Simulation summary

compound  space group  method  result
AgInTe2  Pmc21  r2SCAN with spin-orbit coupling  share of the conduction edge's spins on one axis in r2SCAN 94 %; spin splitting at the conduction edge in r2SCAN 1 meV; share of the valence edge's spins on one axis in r2SCAN 98 %; spin splitting at the valence edge in r2SCAN 1 meV; Rashba coefficient of the conduction edge in r2SCAN 0.39 eV Å
Rb3HfAsS2  Cm  r2SCAN with spin-orbit coupling  share of the conduction edge's spins on one axis in r2SCAN 88 %; valley splitting of the valence edge in r2SCAN 0.000 meV
ordered PtSe0.25S0.75  P-4m2  r2SCAN with spin-orbit coupling  share of the conduction edge's spins on one axis in r2SCAN 50 %; spin splitting at the conduction edge in r2SCAN 4 meV; spin splitting at the valence edge in r2SCAN 0.000 meV; linear coefficient of the conduction edge's spin splitting in r2SCAN 0.10 eV Å; linear coefficient of the valence edge's spin splitting in r2SCAN 0.01 eV Å
CuZnTeI  P3m1  r2SCAN with spin-orbit coupling  share of the conduction edge's spins on one axis in r2SCAN 50 %; spin splitting at the conduction edge in r2SCAN 5 meV; spin splitting at the valence edge in r2SCAN 0.000 meV; split-off energy of the valence edge in r2SCAN 0.373 eV; linear coefficient of the conduction edge's spin splitting in r2SCAN 0.35 eV Å
HfSnO3  R3m  r2SCAN with spin-orbit coupling  share of the conduction edge's spins on one axis in r2SCAN 71 %; spin splitting at the conduction edge in r2SCAN 4 meV; share of the valence edge's spins on one axis in r2SCAN 93 %; spin splitting at the valence edge in r2SCAN 7 meV; Rashba coefficient of the conduction edge in r2SCAN 0.20 eV Å